First-principles data

According to r2SCAN, Sc2SnSe4 in Cmcm, orthorhombic has an electron effective mass m_e* along the a direction of 0.39 m_0, an electron effective mass m_e* along the b direction of 0.64 m_0 and an electron mass parallel to the c-axis of 2.1 m_0. According to r2SCAN, Ba3Al2Ge2 in Immm, orthorhombic has a second-order elastic constant C11 of 88.9 GPa, a second-order elastic constant C12 of 14.0 GPa, a second-order elastic constant C13 of 17.7 GPa, a second-order elastic constant C22 of 66.7 GPa, a second-order elastic constant C23 of 23.3 GPa and a second-order elastic constant C33 of 61.5 GPa. According to r²SCAN+rVV10, Na3BiPu2Se6 in C2/m, monoclinic has an effective mass of electrons of 20.00 m_0. At the r²SCAN+U shifted to the HSE06 gap level, GeVO4 in Cmmm, orthorhombic shows a RI at 589 nm (along a) of 2.27, a refractive index n_b at 589 nm of 2.41 and a refractive index along the c axis at 589 nm of 2.47.